Computed values

LAK ΔSCF on r2SCAN geometries run on a-InGaZnO₄ model prepared by cooling at 3 K/ps, Ga atom (neighbours O at 1.89, 1.90, 2.00 and 2.13 Å; H at 1.64 Å; nearest metal Zn at 2.87 Å; 1.64 Å from the defect) at interstitial H (charge -1; as H on metal; nearest metals Ga at 1.6 Å, Zn at 1.8 Å, Zn at 2.5 Å, Ga at 2.6 Å and Zn at 2.7 Å) (remark: not checked against measurements; a learned potential made the glass; usually not the lowest form at this charge; without the cell's charged background, about 0.2 eV higher per unit of positive charge) finished: EB(Ga 2p) − ⟨EB(Ga 2p, defect-free film)⟩ = -0.16 eV
HSE06 ΔSCF on r2SCAN geometries run on non-crystalline Ga₂O₃, Ga atom (neighbours O at 1.87, 1.89 and 1.90 Å; H at 1.53 Å; nearest metal Ga at 3.04 Å; 1.53 Å from the defect) at interstitial H (charge -1; as H on metal; nearest metals Ga at 1.5 Å, Ga at 3.0 Å, Ga at 3.1 Å, Ga at 3.1 Å and Ga at 3.2 Å) (remark: not checked against measurements; a learned potential made the glass; usually not the lowest form at this charge; without the cell's charged background, about 0.2 eV higher per unit of positive charge) finished: EB(Ga 2p) − ⟨EB(Ga 2p, defect-free film)⟩ = -0.47 eV